DFT results

tetragonal Hf2TiInC in P4/mmm | DFT (r2SCAN) | plasma frequency: 3.03 eV | rms Fermi velocity: 3.23 ×10⁵ m/s | resistivity times mean free path: 18.4 ×10⁻¹⁶ Ω m² | lowest plasma frequency: 2.98 eV | highest plasma frequency: 3.13 eV | resistivity times mean free path along best axis: 16.7 ×10⁻¹⁶ Ω m²
tetragonal MnPd5Cu4 in P4/mmm | DFT (r2SCAN) | plasma frequency: 4.50 eV | rms Fermi velocity: 5.95 ×10⁵ m/s | resistivity times mean free path: 15.6 ×10⁻¹⁶ Ω m² | lowest plasma frequency: 4.37 eV | highest plasma frequency: 4.56 eV | resistivity times mean free path along best axis: 15.6 ×10⁻¹⁶ Ω m²